DFT results

According to HSE03, Na4Mg4SbP3 (No. 8) (remark: doubtful: it includes the strain energy of another functional's geometry) has an energy of mixing from NaMgP and NaMgSb in the P63mc structure of 22.33 meV/atom.